{"formula": "monoclinic zinc phosphorus trisulfide", "sg": "C2/m", "case": "(110) surface, S termination above Zn, S, S and P, from the bulk band edges", "xc": "HSE06", "ionization potential [eV]": 6.52}
{"formula": "MgZn2N2", "sg": "P-3m1", "case": "(01-11) surface, ending in N over MgZn2, from the bulk band edges", "xc": "r2SCAN", "ionization potential [eV]": 3.21}
{"formula": "triclinic Ba5Mo2N7", "sg": "P-1", "case": "(001) surface, MoN termination above BaN, from the bulk band edges", "xc": "HSE06", "ionization potential [eV]": 3.58}
{"formula": "orthorhombic K2NaAlP2", "sg": "Ibam", "case": "(010) surface, K termination above P, from the bulk band edges", "xc": "r²SCAN+rVV10", "ionization potential [eV]": 2.00}
{"formula": "monoclinic Mg5ZnO6", "sg": "C2/m", "case": "(131) surface, Mg5ZnO6 termination above Mg5ZnO6, from the bulk band edges", "xc": "r2SCAN", "ionization potential [eV]": 5.16}
{"formula": "monoclinic C2H4LiO5P", "sg": "P21/c", "case": "(021) surface, half a layer of H termination above LiO, from the bulk band edges", "xc": "HSE06", "ionization potential [eV]": 8.10}
{"formula": "orthorhombic BaSr2TiO5", "sg": "Immm", "case": "(100) surface, BaSr2TiO5 termination above BaSr2TiO5, from the bulk band edges", "xc": "r2SCAN", "ionization potential [eV]": 3.97}
{"formula": "rhombohedral CsMgH3", "sg": "R-3m", "case": "(10-11) surface, half a layer of CsH termination above Cs, from the bulk band edges", "xc": "r2SCAN", "ionization potential [eV]": 3.80}
{"formula": "orthorhombic BaZnS2", "sg": "Pnma", "case": "(101) surface, Zn termination above Ba, from the bulk band edges", "xc": "r²SCAN+rVV10", "ionization potential [eV]": 4.93}
{"formula": "chalcopyrite BeSnAs2", "sg": "I-42d", "case": "(101) surface, ending in Sn over As, from the bulk band edges", "xc": "HSE06", "ionization potential [eV]": 5.19}
{"formula": "Ba2GdMoO6", "sg": "C2/m", "case": "(010) surface, ending in O over 2 Ba, from the bulk band edges", "xc": "r²SCAN+U", "ionization potential [eV]": 2.45}
{"formula": "BaGa2O(BO3)2", "sg": "R32", "case": "(01-12) surface, ending in O (out of OB) over B (out of OB) and O, from the bulk band edges", "xc": "HSE06", "ionization potential [eV]": 8.80}
{"formula": "perovskite YRuO3", "case": "(100) surface, 2 O termination above Y, from the bulk band edges", "xc": "HSE06", "ionization potential [eV]": 5.04}
{"formula": "monoclinic RbMnP2O7", "sg": "P21/c", "case": "(100) surface, O termination above PO and 2 O, from the bulk band edges", "xc": "HSE06", "ionization potential [eV]": 10.34}
{"formula": "Ca4P2Te", "sg": "I-42d", "case": "(100) surface, ending in half a plane of Te over 2 Ca, from the bulk band edges", "xc": "HSE06", "ionization potential [eV]": 4.42}
{"formula": "orthorhombic TlCuHfSe3", "sg": "Cmcm", "case": "(011) surface, Cu termination above Se, from the bulk band edges", "xc": "r2SCAN", "ionization potential [eV]": 4.90}
{"formula": "monoclinic Ca2CoSbO6", "sg": "P21/c", "case": "(001) surface, Ca2O2 termination above 2 O, from the bulk band edges", "xc": "r²SCAN+U", "ionization potential [eV]": 4.35}
{"formula": "tetragonal AgBiCu2F8", "sg": "I422", "case": "(001) surface, half a layer of Cu termination above 4 F, from the bulk band edges", "xc": "r2SCAN", "ionization potential [eV]": 6.88}
{"formula": "hexagonal Ca6MnN5", "sg": "P63/mcm", "case": "(10-11) surface, Ca termination above N, N, Ca, Ca and Ca, from the bulk band edges", "xc": "r2SCAN", "ionization potential [eV]": 2.67}
{"formula": "Ba2Ti7O16", "sg": "R-3", "case": "(11-23) surface, ending in 2 O over 3 O, from the bulk band edges", "xc": "r2SCAN", "ionization potential [eV]": 6.17}
{"formula": "monoclinic LaAsO3", "sg": "P21/m", "case": "(001) surface, O termination above As, from the bulk band edges", "xc": "HSE06", "ionization potential [eV]": 5.93}
{"formula": "monoclinic SnSe5", "sg": "C2/m", "case": "(40-1) surface, Se termination above Se, Se and Se, from the bulk band edges", "xc": "HSE06", "ionization potential [eV]": 6.28}
{"formula": "orthorhombic cesium dinitramide", "sg": "Pca21", "case": "(010) surface, Cs termination above O, O and N, from the bulk band edges", "xc": "r2SCAN", "ionization potential [eV]": 6.14}
{"formula": "tetragonal CFTSe", "sg": "I-42m", "case": "(110) surface, half a layer of Se termination above 2 Cu, from the bulk band edges", "xc": "r2SCAN", "ionization potential [eV]": 5.35}